Simulation summary

## Li4SeO5 (space group C2/c), Va(Li), Wyckoff position 8f (0.11, 0.17, 0.44)
r2SCAN with HSE06 band edges results
remark: further charges may be stable
(0/1-) CTL above the VBM: 1.84 eV
(0/1-) CTL below the CBM: 2.96 eV